Computed values

CoNpI6 (space group C2/m)
functional: r2SCAN+U+rVV10
calculated energy gap: 1.16 eV

PaBr₃ (space group P1̄, no. 2)
functional: r2SCAN+rVV10
calculated energy gap: 0.36 eV

CsYFe2Cl8 (space group P-1)
functional: HSE06
calculated energy gap: 3.68 eV

Ca₄CuGa (space group I422, no. 97)
functional: r2SCAN
calculated energy gap: 0.00 eV

AgPb₂TeO₆ (space group R3, no. 146)
functional: HSE06
calculated energy gap: 0.41 eV

Pb15TiO17 (space group Pmm2)
functional: HSE06
calculated energy gap: 1.93 eV

MnAuPaO₆ (space group P4₂nm, no. 102)
functional: HSE06
calculated energy gap: 1.13 eV

Ba4YU3O12 (space group C2/m)
functional: HSE06
calculated energy gap: 2.09 eV

Ce₂PaS₆ (space group Immm, no. 71)
functional: r2SCAN
calculated energy gap: 0.00 eV

Rb₂Si₃B₂O₁₀ (space group Fdd2, no. 43)
functional: HSE06
calculated energy gap: 7.31 eV

Tl2CrTi2S6 (space group P-1)
functional: HSE06
calculated energy gap: 1.11 eV

V₃O(PO₄)₃ (space group P2₁/m, no. 11)
functional: HSE06
calculated energy gap: 1.72 eV

KGd(SO₄)₂·H₂O (space group P2₁/c, no. 14)
functional: HSE06
calculated energy gap: 7.45 eV

La4GeN2 (space group Cmcm)
functional: r2SCAN
calculated energy gap: 0.00 eV

Mg₆ZnFeO₈ (space group P4/mmm, no. 123)
functional: HSE06
calculated energy gap: 2.92 eV

Cs₃Ce₂TbS₆ (space group C2/m, no. 12)
functional: HSE06
remark: 4f levels left out
calculated energy gap: 2.86 eV

FeGeSbO₆ (space group P4₂nm, no. 102)
functional: GW (G0W0 from r2SCAN)
calculated energy gap: 3.42 eV

NaAgTcF₆ (space group P3̄1c, no. 163)
functional: HSE06
calculated energy gap: 4.03 eV

Cs2Bi2USe6 (space group C2/m)
functional: HSE06
calculated energy gap: 2.46 eV

Li₂CoAgH₆ (space group P3̄m1, no. 164)
functional: HSE06
calculated energy gap: 2.44 eV

GdCrB₄ (space group Pbam, no. 55)
functional: HSE06
calculated energy gap: 0.00 eV

TiPt₂Zn (space group I4/mmm, no. 139)
functional: r2SCAN
calculated energy gap: 0.00 eV

K₂ZrI₆ (space group R3̄, no. 148)
functional: HSE06
calculated energy gap: 2.69 eV

CeOS (space group P4/nmm)
functional: r2SCAN
calculated energy gap: 0.36 eV